r2SCAN+rVV10 gives a 6-atom palladium cluster supported on bare β-Si3N4(0001) (lowest flat-lying form) (remark: the surface is metastable, as it has a lower form; the flat form isn't level) a minimum Pd-Pd interatomic distance in the cluster of 2.63 angstrom, a nearest-neighbour distance to surface N of 2.03 angstrom, a sum of the Bader charges of the cluster atoms of -0.61 e, a net spin magnetization of the cluster by Hirshfeld partitioning of 0.0 Bohr magnetons and an E_adh (vs. isolated cluster at its as-adsorbed geometry, positive if bound) of 19.28 eV.